DFT (LDA) predicts that inverse spinel Zn2SnO4 (Imma, No. 74) has a calculated band gap of 0.93 eV.
DFT (PBE) gives ordered In0.5Ga0.5P0.5As0.5 (C2, No. 5) (I212121 configuration) a volume of 25.0 Å³/atom.